DFT results

Task: estimate the r2SCAN meta-GGA result for seligmannite (AsCuPbS3).
Answer: avg. Bader charge (Pb) 1.09 e, avg. Bader charge (Cu) 0.51 e, avg. Bader charge (As) 0.81 e and avg. Bader charge (S) -0.80 e

Q: What does r2SCAN meta-GGA give for CoFeP2Y in I-4m2?
A: The avg. Bader charge (Y) is 1.72 e, the avg. Bader charge (Fe) is 0.17 e, the avg. Bader charge (Co) is -0.08 e and the avg. Bader charge (P) is -0.90 e.

Task: estimate the r2SCAN meta-GGA result for Co2NiGa2 in Cmcm.
Answer: avg. Bader charge (Co) -0.15 e, avg. Bader charge (Ni) -0.33 e and avg. Bader charge (Ga) 0.31 e

Task: estimate the r2SCAN+rVV10 result for CSb2Ta2 in R-3m.
Answer: avg. Bader charge (Ta) 1.40 e, avg. Bader charge (C) -2.04 e and avg. Bader charge (Sb) -0.38 e

Task: estimate the r2SCAN+U result for CuAtO3(OH) in Pnma.
Answer: avg. Bader charge (Cu) 1.27 e, avg. Bader charge (At) 2.74 e, avg. Bader charge (O) -1.16 e and avg. Bader charge (H) 0.64 e

Task: estimate the r2SCAN meta-GGA result for As4Ni3PdTi3 in Pm.
Answer: avg. Bader charge (Ti) 1.45 e, avg. Bader charge (Ni) -0.16 e, avg. Bader charge (Pd) -0.56 e and avg. Bader charge (As) -0.83 e

Q: What does r2SCAN meta-GGA give for Cr3MnTa2 in R-3m?
A: The avg. Bader charge (Ta) is 0.70 e, the avg. Bader charge (Cr) is -0.29 e and the avg. Bader charge (Mn) is -0.52 e.

Task: estimate the r2SCAN+rVV10 result for ZnC2O4·4H2O in P3121.
Answer: avg. Bader charge (Zn) 1.44 e, avg. Bader charge (H) 0.64 e, avg. Bader charge (C) 1.74 e and avg. Bader charge (O) -1.25 e

Q: What does r2SCAN+U+rVV10 give for Cl8Mn2PbRb in P-3?
A: The avg. Bader charge (Rb) is 0.90 e, the avg. Bader charge (Pb) is 1.45 e, the avg. Bader charge (Mn) is 1.43 e and the avg. Bader charge (Cl) is -0.65 e.

Task: estimate the r2SCAN meta-GGA result for C2ScY2 in C2/m.
Answer: avg. Bader charge (Y) 1.69 e, avg. Bader charge (Sc) 1.49 e and avg. Bader charge (C) -2.33 e

Task: estimate the r2SCAN meta-GGA result for Ag2Cu2La in I4/mmm.
Answer: avg. Bader charge (La) 1.51 e, avg. Bader charge (Cu) -0.42 e and avg. Bader charge (Ag) -0.34 e

Q: What does r2SCAN meta-GGA give for NiRh2Zr in P4/mmm?
A: The avg. Bader charge (Zr) is 1.71 e, the avg. Bader charge (Ni) is -0.21 e and the avg. Bader charge (Rh) is -0.75 e.

Task: estimate the r2SCAN+U+rVV10 result for Cl5CoCuTl in P1.
Answer: avg. Bader charge (Tl) 0.78 e, avg. Bader charge (Cu) 1.02 e, avg. Bader charge (Co) 1.23 e and avg. Bader charge (Cl) -0.61 e

Task: estimate the r2SCAN meta-GGA result for Ga3Sr4Zn in Imm2.
Answer: avg. Bader charge (Sr) 1.28 e, avg. Bader charge (Zn) -1.11 e and avg. Bader charge (Ga) -1.33 e

Task: estimate the r2SCAN meta-GGA result for Gd4PtCd in F-43m.
Answer: avg. Bader charge (Gd) 0.94 e, avg. Bader charge (Pt) -2.43 e and avg. Bader charge (Cd) -1.33 e

Q: What does r2SCAN meta-GGA give for Dy2Ga9Ru3 in Cmcm?
A: The avg. Bader charge (Dy) is 1.55 e, the avg. Bader charge (Ru) is -0.97 e and the avg. Bader charge (Ga) is -0.02 e.

Task: estimate the r2SCAN+U result for PbNp(PO4)2 in R-3.
Answer: avg. Bader charge (Pb) 1.56 e, avg. Bader charge (Np) 2.72 e, avg. Bader charge (P) 3.86 e and avg. Bader charge (O) -1.50 e

Q: What does r2SCAN meta-GGA give for OsZr in Pm-3m?
A: The avg. Bader charge (Zr) is 1.68 e and the avg. Bader charge (Os) is -1.68 e.

Q: What does r2SCAN meta-GGA give for Co3Ga7 in Im-3m?
A: The avg. Bader charge (Co) is -0.54 e and the avg. Bader charge (Ga) is 0.23 e.

Q: What does r2SCAN+rVV10 give for GeRhSr2 in R3m?
A: The avg. Bader charge (Sr) is 0.95 e, the avg. Bader charge (Rh) is -1.29 e and the avg. Bader charge (Ge) is -0.61 e.

Task: estimate the r2SCAN meta-GGA result for Ca5Pt2Sb in I4/mcm.
Answer: avg. Bader charge (Ca) 1.32 e, avg. Bader charge (Pt) -2.15 e and avg. Bader charge (Sb) -2.28 e

Q: What does r2SCAN meta-GGA give for Ba2OsN4 in P21/m?
A: The avg. Bader charge (Ba) is 1.52 e, the avg. Bader charge (Os) is 1.94 e and the avg. Bader charge (N) is -1.25 e.

Q: What does r2SCAN+rVV10 give for BaCdISb in R-3m?
A: The avg. Bader charge (Ba) is 1.40 e, the avg. Bader charge (Cd) is 0.35 e, the avg. Bader charge (Sb) is -1.02 e and the avg. Bader charge (I) is -0.74 e.

Q: What does r2SCAN meta-GGA give for α-O7Si2Y2?
A: The avg. Bader charge (Y) is 2.32 e, the avg. Bader charge (Si) is 3.31 e and the avg. Bader charge (O) is -1.61 e.

Q: What does r2SCAN+U give for B4CuEr2O10 in P21/c?
A: The avg. Bader charge (Er) is 2.26 e, the avg. Bader charge (Cu) is 1.23 e, the avg. Bader charge (B) is 2.43 e and the avg. Bader charge (O) is -1.55 e.

Q: What does r2SCAN meta-GGA give for HfFe4Cu in F-43m?
A: The avg. Bader charge (Hf) is 1.53 e, the avg. Bader charge (Fe) is -0.31 e and the avg. Bader charge (Cu) is -0.28 e.

Task: estimate the r2SCAN meta-GGA result for Al5IrLa in P4/mmm.
Answer: avg. Bader charge (La) 0.97 e, avg. Bader charge (Ir) -4.99 e and avg. Bader charge (Al) 0.80 e

Q: What does r2SCAN meta-GGA give for HfNi6Al in P4/mmm?
A: The avg. Bader charge (Hf) is 1.60 e, the avg. Bader charge (Ni) is -0.60 e and the avg. Bader charge (Al) is 1.99 e.

Task: estimate the r2SCAN meta-GGA result for Au6In2Ti in C2/m.
Answer: avg. Bader charge (Ti) 1.58 e, avg. Bader charge (Au) -0.55 e and avg. Bader charge (In) 0.88 e

Task: estimate the r2SCAN meta-GGA result for SrYNiSe3 in C2/m.
Answer: avg. Bader charge (Sr) 1.53 e, avg. Bader charge (Y) 1.92 e, avg. Bader charge (Ni) 0.29 e and avg. Bader charge (Se) -1.25 e

Task: estimate the r2SCAN meta-GGA result for Au8In2Mg in C2/m.
Answer: avg. Bader charge (Mg) 1.66 e, avg. Bader charge (Au) -0.41 e and avg. Bader charge (In) 0.83 e

Task: estimate the r2SCAN meta-GGA result for GaMn2Nb in P4/mmm.
Answer: avg. Bader charge (Mn) -0.03 e, avg. Bader charge (Nb) 0.57 e and avg. Bader charge (Ga) -0.51 e